Crystal & Symmetry & Theory & Formation energy [eV per atom] \\
\hline
lithium calcium germanate & I-42m & r2SCAN & -2.5 \\
Ba$_{3}$OTe$_{2}$ & P4/nmm & r2SCAN & -2.4 \\
Pd$_{8}$InTe$_{2}$ & C2/m & r2SCAN & -0.4 \\
La$_{2}$MgPtO$_{6}$ & P2$_{1}$/c & HSE06 & -2.6 \\
Na$_{5}$Mn$_{3}$Sb$_{2}$O$_{10}$ & P1 & r²SCAN+U & -1.9 \\
CaHf$_{3}$N$_{4}$ & Cmmm & r2SCAN & -1.9 \\
Sc$_{4}$Zn & C2/m & r2SCAN & -0.1 \\
Cu2MnS3 & Fdd2 & r2SCAN & -0.6 \\
trirutile-type magnesium ditantalate & - & r2SCAN & -3.1 \\
Y3Mg5 & Cmmm & r2SCAN & -0.1 \\
LaNiZn$_{11}$ & C2/m & r2SCAN & -0.2 \\
Nb$_{3}$Mo & Fm-3m & r2SCAN & -0.1 \\